[r2SCAN+rVV10 with HSE06 band edges] K2SiF6 (111) [Fm-3m]/Si (110) [Fd-3m] junction, coincidence cell 2: valence offset (film less substrate) = -4.45 eV, conduction offset (film less substrate) = 4.64 eV